First-principles data

(101) orthorhombic Sr2PtO3 surface (Ama2, No. 40) by r²SCAN+rVV10 (remark: may be polar) => surface energy 0.96 J/m2
(01-12) alpha-IrSn4 surface by r2SCAN => surface energy 0.79 J/m2